First-principles data

At the DFT (PBEsol) level, an atomically thin sheet of F1 Rb1 shows an IP of 5.62 eV. According to HSE06@PBE, an atomically thin sheet of Hf2 Pt2 S5 Se3 (+0.75% in-plane biaxial strain) has an IP of 6.19 eV. At the DFT (PBE) level, an atomically thin sheet of S1 Se1 W1 (+0.75% in-plane biaxial strain) (remark: doubtful) shows an IP of 5.72 eV. According to r2SCAN meta-GGA, an atomically thin sheet of Ag1 Bi1 Cl4 has an IP of 6.46 eV. According to DFT (PBEsol), an atomically thin sheet of CNH6F (remark: doubtful) has an IP of 7.90 eV. According to DFT (PBE), an atomically thin sheet of Ba1 F8 Pb1 Sn2 (+1.5% in-plane biaxial strain) has an IP of 6.02 eV. At the DFT (PBEsol) level, a sheet of Ga4TeSeS2 (remark: doubtful) shows an IP of 5.23 eV. According to DFT-LDA, an atomically thin sheet of Hf1 Mo1 Nb2 S4 Se4 has an IP of 6.06 eV. At the HSE06@PBE level, an atomically thin sheet of S2 Zr1 (-1.5% in-plane biaxial strain) shows an IP of 7.47 eV. At the DFT (PBEsol) level, a sheet of AsSbSTe2 (remark: doubtful) shows an IP of 4.61 eV. According to DFT (PBEsol), an atomically thin sheet of Pt1 S1 Se1 has an IP of 5.79 eV. At the DFT (PBE) level, an atomically thin sheet of Mo1 Se4 W1 shows an IP of 5.23 eV. According to DFT (PBE), an atomically thin sheet of Br1 Ge2 P1 (ε = +2.4% along the shortest lattice translation, zero transverse strain) has an IP of 5.52 eV. At the PBE+D3 level, an atomically thin sheet of Cd1 O2 Pb1 (+2% in-plane biaxial strain) shows an IP of 3.98 eV. At the PBE+D3(BJ) level, an atomically thin sheet of S3 Sb4 Te3 (+1% in-plane biaxial strain) (remark: doubtful) shows an IP of 5.96 eV. According to PBE+D3, an atomically thin sheet of P has an IP of 5.21 eV. According to DFT (PBE), an atomically thin sheet of Se2 W1 (+1% in-plane biaxial strain) has an IP of 5.14 eV. At the DFT (PBEsol) level, an atomically thin sheet of Ge1 Se1 (+2% in-plane biaxial strain) shows an IP of 4.62 eV. At the DFT (PBE) level, an atomically thin sheet of Mo1 Te4 W1 shows an IP of 4.68 eV. At the DFT (PBE) level, an atomically thin sheet of Cd1 Cl4 Mg1 (lattice fixed to that of MgZnCl4) shows an IP of 7.81 eV. According to DFT (PBEsol), a sheet of In2TeSe (+1.5% biaxial strain in its plane) (remark: doubtful) has an IP of 5.49 eV. At the vdW-DF-cx level, an atomically thin sheet of Mo1 O6 W1 (remark: doubtful) shows an IP of 8.16 eV. According to HSE06@PBE, a sheet of MoSTe (+1.5% biaxial strain in its plane) (remark: doubtful) has an IP of 4.57 eV. At the r2SCAN meta-GGA level, an atomically thin sheet of Mo3 S8 W1 (uniaxial strain εxx = +4.5%, x ∥ shortest lattice vector) shows an IP of 5.93 eV.